Pb₂SeTe (R3̄m) (at a pressure of 0.5 GPa) was studied in DFT (PBEsol), where its lowest zone-centre optic mode frequency (negative when imaginary) equals 50.72 cm⁻¹.
Within DFT (PBE), Cs₂AgCrCl₆ (P3̄m1) is found to have a lowest zone-centre optic mode frequency (negative when imaginary) of 37.76 cm⁻¹.
Within CHGNet 0.3.0 (machine-learned potential), WMoO₆ (Amm2) ((001) plane strained biaxially by +2%, remaining dimensions unchanged) is found to have a lowest zone-centre optic mode frequency (negative when imaginary) of -185.5 cm⁻¹.
Sn4SiGe5 (Imm2) was studied in MACE-MPA-0 (machine-learned potential), where its lowest zone-centre optic mode frequency (negative when imaginary) equals 33.45 cm⁻¹.